* Bi2Te2Se (space group R-3m), sheet, 3 layers: PBE+D3 ionization energy 5.0 eV
* SiO2, (110) film, about 11 Å thick, with S for the outermost O: PBEsol ionization energy 7.1 eV